Simulation summary

crystal	symmetry	system	theory	result
monoclinic Tl<sub>2</sub>PbPaBr<sub>8</sub>	P2/m	-	r2SCAN+rVV10	protactinium site moment 0.96 Bohr magnetons
Ba3VS5	Pnma	-	r2SCAN+rVV10	hull distance 0.0 meV atom⁻¹; energy of cohesion 5.04 eV/atom; mass density 4.20 g/cc
BaAgPuSe3	Cmcm	-	r2SCAN+rVV10	m<sub>h</sub>* (∥ c) 0.53 m_0; m*<sub>h</sub>,a 0.96 m_0; hole effective mass along the b axis 2.3 m_0
AgPdSe2	R-3m	-	DFT-r2SCAN	E<sub>form</sub> -0.22 eV/atom
AgSnTeSe	R-3m	-	r2SCAN+rVV10	density of states at the Fermi level 0.29 per eV per atom
rhombohedral La<sub>3</sub>Rh<sub>8</sub>In	R3m	-	DFT-r2SCAN	optical reflectivity R at 450 nm 52 %; optical reflectivity R at 550 nm 60 %; optical reflectivity R at 633 nm 64 %; optical reflectivity R at 650 nm 65 %
triclinic FeP<sub>2</sub>TeO<sub>8</sub>	P-1	-	r2SCAN+U	Fe-projected spin moment magnitude from a calculation with spin-orbit coupling 3.33 Bohr magnetons
LaTiSbO6	P312	121Sb Mössbauer spectrum	DFT-r2SCAN	δ(Sb) relative to InSb 8.15 mm/s; Sb quadrupole coupling constant -0.73 mm/s; V<sub>zz</sub>(Sb) 1.67 ×10²¹ V/m²; EFG asymmetry (Sb) 0.00